First-principles data

BeZnS2 (space group Pmc21), (010) surface, 12.5 Å film by HSEsol -> VBM depth below vacuum 6.65 eV